K2Sr3La2O7 (potassium strontium lanthanum oxide) in Immm, uniaxial [100] strain of +1.2% | PBEsol | lattice constant a 3.804 angstrom | length of lattice vector b 4.954 angstrom | lattice constant c 27.05 angstrom | theoretical density 4.763 g/cc | mean nearest-neighbour (NN) spacing 2.406 angstrom | distance from oxygen to the closest atom in its first coordination shell 2.296 angstrom